Simulation summary

According to PBE, Al3Ag2Ni (space group P4/mmm) has a B0 of 106 GPa. According to PBEsol, Pt4ZnAu (space group Pm) has a density of states N(E) averaged over approximately EF ± 0.4 eV of 0.723 states/eV per atom. According to PBE, neutral V_N (6-fold site) in Zr2Ba2N3F3 (space group P-4m2) (30-atom cell) has a mean outward displacement of first-shell atoms from the defect site of -0.079 angstrom and a greatest distance moved by any host atom of 0.166 angstrom. At the PBE level, Li_Zn in ZnCd2Te3 (space group P3m1) (1 in 4) (remark: doubtful) shows a net spin magnetization integrated over the cell of 0.160 μB and a largest on-site spin moment of 0.011 μB. At the PET-MAD-S 1.6 (machine-learned potential) level, SnGe4Se2Te3 (space group Cm) (remark: without LO-TO splitting) shows a maximum zone-center phonon frequency (no LO-TO splitting) of 193 cm⁻¹. At the r²SCAN+rVV10 level, Ta substituting for Nb in NbSiAs (space group P4/nmm) (1 in 8) (remark: doubtful: it includes the strain energy of another functional's geometry) shows a substitution energy E_sub of 0.31 eV. According to PBE, a neutral H interstitial in IrCuAl4 (space group R-3m) (24-atom cell, from the pure elements) has a ΔEf of 0.40 eV. According to mBJ, GeSi5N8 (space group I-4) has a calculated largest energy gap near the Fermi level of 4.999 eV and a calculated energy of the lowest unoccupied state relative to the highest occupied state of 4.999 eV. At the PBEsol level, Ag6Au (space group R-3) shows a calculated bandgap of 0.00 eV. According to PBE, a neutral Cr-on-Si antisite in a sheet of CrSiTe3 (30-atom cell) (remark: doubtful) has a CBM depth below vacuum of 4.80 eV. According to PBEsol, the (11-20) surface of In2PSb (space group R3m) (6.6 Å film) has a surface formation energy of 0.51 J m-2. At the PBE+D3(BJ) level, WTaS2Se2 (space group P3m1) (under -2.4% of biaxial strain in the (0001) plane) shows a density of states N(E) averaged over approximately EF ± 0.4 eV of 0.367 states/eV per atom. According to MACE-MPA-0 (machine-learned potential), Ga_Au in C15 Au2Na (1 in 16) has a substitution energy E_sub of -0.04 eV. At the PBE level, the hexagonal CdTe (10-10) surface (15.9 Å film) shows an ionization energy of 5.25 eV. When CdTe (phase not stated) is measured, the ionisation energy is 5.78 eV (p-type, quoted as hole affinity). At the PBE+D3(BJ) level, the Al4AsSb3 (11-20) surface (space group R3m) (4.3 Å film) (remark: doubtful: it includes the strain energy of another functional's geometry) shows a surface formation energy of 0.65 J m-2. According to PBEsol, neutral V_Yb in YbNaS2 (space group R-3m) (28-atom cell) (remark: doubtful; 4f moments left out) has a net spin magnetization integrated over the cell of 2.465 μB and a largest on-site spin moment of 0.192 μB.